Calculated properties

tetragonal Li2HfTiRh2Sn2 [#115] by r²SCAN -> calculated direct gap Eg,dir with spin-orbit coupling included 1.43 eV